DFT results

HSE06 predicts that the (041) surface of Ba4InIrO8 (space group Cmmm) (ending in BaO over 2 O, from the bulk band edges) has a VBM depth below vacuum of 3.95 eV. r2SCAN predicts that the Ti2Si (101) surface (space group #140) (top layer Ti, then Si) has an out-of-plane displacement of outer titanium atoms (positive away from the slab centre) of -0.15 Å.